{"formula": "single HCl molecule on freestanding single-layer 1H-MoS2 with a one-ring pore removing three Mo and three S columns", "xc": "RPBE-D3(0) on r2SCAN+rVV10 geometries", "remark": "r2SCAN+rVV10 missed its lab check on the few such cases measured; the empty sheet may be in a higher spin state; one such state, which may not be the lowest", "relative energy of the dissociated chemisorbed state (free-gas reference) [eV]": -1.91}
{"formula": "SiH3 adsorbed on Si-terminated CoSi2(111) with 3.4 EtCp groups per nm² adsorbed beforehand", "case": "lateral cell area: 1.49 nm²", "xc": "RPBE//rev-vdW-DF2", "remark": "the same calculation in rev-vdW-DF2 missed its lab check on clean surfaces; the surface itself rearranges; the layer has a lower arrangement that the search missed; the clean surface's cell may differ in width", "change in adsorption energy relative to the clean surface (positive = weaker binding) [eV]": -0.51}